Calculations on a surface O atom (bonded to 3 Mo, and to Ti of the adsorbate; 0.1 Å above the adsorbate-free surface's top heavy atom; one of 2 alike) beside intact adsorbed Ti(NMe2)4 on p(2×1)-O/Mo(110) (0.5 ML, threefold hollow) (0.89 nm⁻² coverage) with r2SCAN+rVV10 (remark: at best metastable, as a reacted form is lower) yield a smallest bond length d(O–Mo) of 2.05 Å, a maximum bond distance r_max(O–Mo) of 2.18 Å and an O–Ti bond length to the adsorbate of 2.30 Å.